DFT results

diamond cubic Si (space group Fd-3m), N on Si's site, net spin 1 μB at charge 0 and 0 μB at charge -1 / r2SCAN (remark: this method missed its lab check) / (0/-1) charge transition level above the VBM 0.69 eV / (0/-1) charge transition level below the CBM 0.09 eV
monoclinic HfO₂, Mo replacing Hf (Mo_Hf), net spin moment: 0 μB for charge +2, 1 μB for charge +1 / HISS (remark: this method missed its lab check) / (+2/+1) charge transition level above the VBM 2.13 eV / (+2/+1) charge transition level below the CBM 4.45 eV
zinc-blende Si₀.₅Ge₀.₅, Hg replacing Si (Hg_Si), ordered alloy, lowest-energy configuration for each charge state / HSE06 (remark: the spin is unsure; not checked against measurements) / (0/-1) charge transition level above the VBM 0.35 eV / pressure coefficient of the (0/-1) transition level relative to the valence band maximum -1 meV/GPa / d(EC − ET)/dp, 0/-1 level -16 meV/GPa
monoclinic ZrO₂, Re replacing Zr (Re_Zr), net spin moment: 2 μB for charge +1, 3 μB for charge 0 / HISS (remark: this method missed its lab check) / (+1/0) charge transition level above the VBM 3.32 eV / (+1/0) charge transition level below the CBM 2.81 eV
wurtzite ZnO (space group P6₃mc, hexagonal), Pd replacing Zn (Pd_Zn) / r2SCAN with HSE06 band edges (remark: less sure for a partly filled d or f shell; the host's gap may be too narrow) / (+1/0) charge transition level above the VBM 1.45 eV / (+1/0) charge transition level below the CBM 1.10 eV
4H-SiC, interstitial Na atom (Naᵢ) / HSE06 + a hydrogenic model with r2SCAN's band mass (remark: a lower state may be missing; the host's gap may be too narrow; this method missed its lab check) / (+1/0) charge transition level above the VBM 3.09 eV / (+1/0) charge transition level below the CBM 0.05 eV
diamond (C), Ba substitutional (Ba_C) / HSE06 (remark: not converged with the cell's size; the host's gap may be too narrow) / (-1/-2) charge transition level above the VBM 4.09 eV / (-1/-2) charge transition level below the CBM 1.21 eV
Mo-site Co in free-standing 2H-MoSe₂ single layer / rev-vdW-DF2 (remark: such values missed their lab check) / (+2/+1) charge transition level above the VBM -0.55 eV / (+2/+1) charge transition level below the CBM 2.04 eV / (+2/+1) charge transition level relative to the vacuum level -6.08 eV / (+1/0) charge transition level above the VBM 0.32 eV / (+1/0) charge transition level below the CBM 1.18 eV / (+1/0) charge transition level relative to the vacuum level -5.22 eV
S adatom defect in free-standing monolayer TiS₃ / dielectric-dependent range-separated hybrid r2SCAN (remark: such values missed their lab check) / (+1/0) charge transition level above the VBM 0.65 eV / (+1/0) charge transition level below the CBM 0.85 eV / (+1/0) charge transition level relative to the vacuum level -5.38 eV
beta-Ga₂O₃ (space group C2/m, monoclinic), S replacing O (S_O), ground-state configuration in each charge state / HSE06 (remark: not checked against measurements) / (+2/0) charge transition level above the VBM 1.56 eV / pressure coefficient of the (+2/0) transition level relative to the valence band maximum 1 meV/GPa / d(EC − ET)/dp, +2/0 level 46 meV/GPa
monoclinic ordered In₀.₁₂₅Al₀.₈₇₅N (space group Cm, monoclinic), interstitial Si atom (Siᵢ), atomically ordered alloy / DD-RSH-CAM (remark: a lower state may be missing; not converged with the cell's size; this method missed its lab check) / (+2/0) charge transition level above the VBM 3.88 eV / (+2/0) charge transition level below the CBM 1.35 eV / (0/-1) charge transition level above the VBM 4.00 eV / (0/-1) charge transition level below the CBM 1.23 eV / (-1/-2) charge transition level above the VBM 4.74 eV / (-1/-2) charge transition level below the CBM 0.48 eV
S-site Ti in free-standing 2H-MoS₂ single layer / HSE06 (remark: such values missed their lab check) / (+1/0) charge transition level above the VBM 0.51 eV / (+1/0) charge transition level below the CBM 1.71 eV / (+1/0) charge transition level relative to the vacuum level -5.87 eV / (0/-1) charge transition level above the VBM 2.10 eV / (0/-1) charge transition level below the CBM 0.12 eV / (0/-1) charge transition level relative to the vacuum level -4.28 eV
yttrium aluminum garnet (Y₃Al₅O₁₂), Ga replacing Y (Ga_Y) / DD-RSH-CAM (remark: the host's gap may be too wide) / (+1/0) charge transition level above the VBM 2.25 eV / (+1/0) charge transition level below the CBM 5.84 eV / (0/-2) charge transition level above the VBM 6.33 eV / (0/-2) charge transition level below the CBM 1.76 eV
monoclinic Al₇BN₈ (space group Cm, monoclinic), Ti replacing Al (Ti_Al), ordered compound, not a random alloy, Wyckoff site 4b, 4 × N at d_avg = 1.90 Å / HSE06 (remark: less sure for a partly filled d or f shell; the host's gap may be too narrow; this method missed its lab check) / (+1/0) charge transition level above the VBM 3.12 eV / (+1/0) charge transition level below the CBM 1.93 eV / (0/-1) charge transition level above the VBM 4.38 eV / (0/-1) charge transition level below the CBM 0.68 eV
rhombohedral Pb₂ZrTiO₆ (space group R3m, rhombohedral), interstitial N atom (Nᵢ) / DD-RSH-CAM (remark: a lower state may be missing; the guest may have taken a host atom's site; this method missed its lab check) / (-1/-3) charge transition level above the VBM 2.92 eV / (-1/-3) charge transition level below the CBM 1.47 eV
sapphire (Al₂O₃), Ir replacing Al (Ir_Al), net spin moment: 2 μB for charge -2, 1 μB for charge -3 / HSE06 (remark: one charge is never the lowest (negative U); the spin is unsure) / (-2/-3) charge transition level above the VBM 7.00 eV / (-2/-3) charge transition level below the CBM 1.11 eV
diamond-cubic Ge (space group Fd-3m), Fe on Ge's site / HSE06 (remark: an unsure finite-size correction; spin-orbit coupling matters here, and is left out; may be too deep; less sure for a partly filled d or f shell; this method missed its lab check) / (0/-1) charge transition level above the VBM 0.23 eV / (0/-1) charge transition level below the CBM 0.53 eV; vs expt.: Ge (Fd-3m): defect level above the valence band 0.34 eV (for Fe, acceptor, lower of two levels), defect level below the conduction band 0.27 eV (for Fe, acceptor)
alpha-quartz GeO₂ (space group P3₁21, trigonal), interstitial Na atom (Naᵢ) / DD-RSH-CAM (remark: a lower state may be missing; the host's gap may be too wide; this method missed its lab check) / (+1/0) charge transition level above the VBM 8.18 eV / (+1/0) charge transition level below the CBM 0.49 eV
wurtzite AlN, interstitial Pt atom (Ptᵢ) / DD-RSH-CAM (remark: a lower state may be missing; not converged with the cell's size; spin-orbit coupling matters here, and is left out; less sure for a partly filled d or f shell; this method missed its lab check) / (0/-2) charge transition level above the VBM 5.89 eV / (0/-2) charge transition level below the CBM 0.51 eV
extra In atom in borosilicate glass with four B to 15 Si, ground-state site in each structural model, averaged over models / r2SCAN (remark: not checked against measurements; the glass is a bond-switching model) / (+1/0) charge transition level above the VBM 4.70 eV
an adatom of Sb on free-standing monolayer phosphorene / HSE06 (remark: such values missed their lab check) / (+1/0) charge transition level above the VBM 0.72 eV / (+1/0) charge transition level below the CBM 0.88 eV / (+1/0) charge transition level relative to the vacuum level -4.74 eV / (0/-1) charge transition level above the VBM 1.48 eV / (0/-1) charge transition level below the CBM 0.11 eV / (0/-1) charge transition level relative to the vacuum level -3.97 eV
HfSiO4 (space group I41/amd), F on O's site, in its lowest form at each charge / r2SCAN (remark: a doubtful state; not checked against measurements) / (+1/-1) charge transition level above the VBM 4.66 eV / pressure coefficient of the (+1/-1) transition level relative to the valence band maximum 12 meV/GPa / d(EC − ET)/dp, +1/-1 level 13 meV/GPa
B_Sn in free-standing monolayer 1T-SnS₂ / dielectric-dependent range-separated hybrid r2SCAN (remark: the same atoms are lower as another defect; such values missed their lab check) / (+2/+1) charge transition level above the VBM 0.73 eV / (+2/+1) charge transition level below the CBM 2.86 eV / (+2/+1) charge transition level relative to the vacuum level -7.30 eV
Te on S's site in free-standing monolayer 1T-HfS2 / dielectric-dependent range-separated hybrid r2SCAN (remark: depends on the cell's size; one charge is never the lowest in HSE06 (negative U); a charge is only barely stable; such values missed their lab check) / (+1/0) charge transition level above the VBM 0.57 eV / (+1/0) charge transition level below the CBM 2.48 eV / (+1/0) charge transition level relative to the vacuum level -6.92 eV
monoclinic ordered Ga₀.₁₂₅Al₀.₈₇₅N (space group Cm, monoclinic), interstitial H atom (Hᵢ), atomically ordered alloy / DD-RSH-CAM (remark: a lower state may be missing; this method missed its lab check) / (+1/-1) charge transition level above the VBM 3.79 eV / (+1/-1) charge transition level below the CBM 2.20 eV
alpha-quartz SiO2 (space group P3221), C on O's site, net spin 1 μB at charge +1 and 2 μB at charge 0, in a metastable form at charge +1 / r2SCAN (remark: one charge is never the lowest (negative U); this method missed its lab check) / (+1/0) charge transition level above the VBM 0.62 eV / (+1/0) charge transition level below the CBM 5.99 eV
silicon interstitial embedded in the layer of an unsupported 2H-WSe₂ monolayer / r2SCAN+rVV10 (remark: the same atoms are lower as another defect; such values missed their lab check) / (+1/0) charge transition level above the VBM -0.08 eV / (+1/0) charge transition level below the CBM 1.78 eV / (+1/0) charge transition level relative to the vacuum level -5.42 eV
Sc_i in a-SiCN:H ([H] = 39 at.%), ground-state site in each structural model, averaged over models / DD-PBE0 on r2SCAN geometries (remark: not checked against measurements; the glass is a bond-switching model) / (+3/+1) charge transition level above the VBM 1.24 eV / (+1/0) charge transition level above the VBM 3.84 eV
monoclinic B₄C (space group Cm, monoclinic), interstitial Cl atom (Clᵢ) / HSE06 (remark: a lower state may be missing; the host's gap may be too narrow; this method missed its lab check) / (-2/-3) charge transition level above the VBM 2.93 eV / (-2/-3) charge transition level below the CBM 0.87 eV
nickel ad-atom on a single freestanding sheet of 2H-phase WS₂ / r2SCAN+rVV10 + spin-orbit coupling (remark: such values missed their lab check) / (+1/0) charge transition level above the VBM -0.25 eV / (+1/0) charge transition level below the CBM 1.96 eV / (+1/0) charge transition level relative to the vacuum level -5.97 eV
same-plane pair of adjacent selenium vacancies in an isolated GaSe monolayer / r2SCAN+rVV10 (remark: such values missed their lab check) / (0/-1) charge transition level above the VBM 1.41 eV / (0/-1) charge transition level below the CBM 1.18 eV / (0/-1) charge transition level relative to the vacuum level -4.67 eV / (-1/-2) charge transition level above the VBM 2.35 eV / (-1/-2) charge transition level below the CBM 0.24 eV / (-1/-2) charge transition level relative to the vacuum level -3.73 eV
interstitial Zn atom in organosilicate glass (SiCOH) with one methyl per three Si atoms, ground-state site in each structural model, averaged over models / PBEsol on r2SCAN geometries (remark: not checked against measurements; the glass is a bond-switching model) / (+2/0) charge transition level above the VBM 1.86 eV